Formula & Space group & Theory & Formation energy [eV atom⁻¹] \\
\hline
CdZnSeTe & Pmm2, orthorhombic & PET-OMat-S (machine-learned potential) & -0.5 \\
HfTiRuN$_{3}$ & P3m1, trigonal & PW91 & -1.0 \\